DFT results

Q: What does RPBE//rev-vdW-DF2 give for the reaction Mo(PhEt)2* → Mo(PhEt)* + PhEt* on Mo(321) (PhEt: ethylbenzene) (remark: this method puts whole depositions too far uphill)?
A: The reaction energy (each species adsorbed separately) is -0.09 eV.

Task: estimate the rev-vdW-DF2 result for the reaction Ru(Me-amd)2(CO)* → Ru(Me-amd)(CO)* + Me-amd* on Ru(0001) (Me-amd: N,N'-dimethylacetamidinate) (remark: this method puts whole depositions too far uphill).
Answer: reaction energy (each species adsorbed separately) -0.29 eV

Q: What does r²SCAN+rVV10 give for the reaction O-AlCl2* + OH → O-AlCl(OH)* + Cl (ligand's substitution by a radical; following O-H* + AlCl3 → O-AlCl2* + HCl; the grafted Al is bonded to one O and one OH of the surface) on α-cristobalite SiO2(101) surface with 4.9 single silanol groups/nm² (simulation box cross-sectional area: 1.63 nm2) (remark: not checked against measurements)?
A: The reaction energy (from the separated reactants to the separated products) is -0.56 eV, the reaction energy (from the separated reactants to the adsorbed products, before desorption) is -1.06 eV and the desorption energy of the gaseous product is 0.49 eV.